- tetragonal ordered Cs2Te0.5Se0.5 (P4/mmm, #123): r²SCAN+rVV10 E_form -1.26 eV per atom
- cubic tricopper silicide (Pm-3m, #221): r²SCAN E_form -0.04 eV per atom; vs experiment: Cu3Si (phase not stated): formation enthalpy -13.6 kJ/mol